DFT results

LaCeAl2Sn2 (space group P-6m2) by r²SCAN -> computed band gap E_g 0.00 eV
hexagonal nickel palladium germanide NiPdGe (space group P-62m, no. 189) by LDA -> DOS within ~0.2 eV of E_F 0.317 states/eV per atom